Simulation summary

We ran PET-OMat-S (machine-learned potential) on Ca2Cu3AlGa4 (space group P-4m2, tetragonal) and found that its lowest q = 0 optical phonon frequency ν_opt (minus sign if imaginary) is 63.89 cm^-1. We ran EAM (force field) on Ni3Cu2Al (space group C2/m, monoclinic) (remark: doubtful) and found that its lowest q = 0 optical phonon frequency ν_opt (minus sign if imaginary) is 87.62 cm^-1. We ran MACE-MPA-0 (machine-learned potential) on Mg3Pd4Cd2 (space group P-3m1, trigonal) and found that its lowest q = 0 optical phonon frequency ν_opt (minus sign if imaginary) is 47.41 cm^-1. We ran optB88-vdW on HfSnSe4 (space group P-3m1, trigonal) (biaxially strained by +1% in the (0001) plane) and found that its lowest q = 0 optical phonon frequency ν_opt (minus sign if imaginary) is 17.20 cm^-1.